1. 4H-SiC (P63mc) with Be on 6.25% of the C sites (3.0×10²¹ cm⁻³), periodic array of neutral dopants, site beside 4 Si (quasi-cubic), at the undoped r2SCAN lattice, site symmetry 3m, no spin-orbit coupling: HSE06 on r²SCAN geometries (remark: not checked against measurements; another form is close in energy, and other methods may prefer it; the valence band edge is ill-defined) calculated mean energy of the third-lowest minority-spin impurity band in the gap (above the valence band edge) 1.94 eV, calculated bottom of the third-lowest minority-spin impurity band in the gap (above the valence band edge) 0.94 eV, calculated top of the third-lowest minority-spin impurity band in the gap (above the valence band edge) 2.72 eV, filling of the third-lowest minority-spin impurity band in the gap 14 %, share on Be of the third-lowest minority-spin impurity band in the gap 30 %, share on Be's neighbors of the third-lowest minority-spin impurity band in the gap 35 %